formula	symmetry	functional	ratio of absorption cross-section to particle volume for a small sphere suspended in water at wavelengths of 400 to 700 nm [μm²/μm³]	ratio of absorption cross-section to particle volume for a small sphere suspended in water at wavelengths of 700 to 1350 nm [μm²/μm³]
NdIr2Si2	P4/nmm	DFT (r2SCAN)	17	6.1
intermetallic Sc$_3$HfNi$_2$	Pmc2$_1$	DFT (r2SCAN)	14	5.9